Computed values

## cubic Al₈SbAs₇ (space group #216), interstitial Si (Siᵢ), an ordered alloy
r2SCAN results
Si–Al nearest-neighbour bond length for charge +2: 2.62 Å
Si–Al nearest-neighbour bond length for charge +1: 2.47 Å
Si–As nearest-neighbour bond length for charge 0: 2.51 Å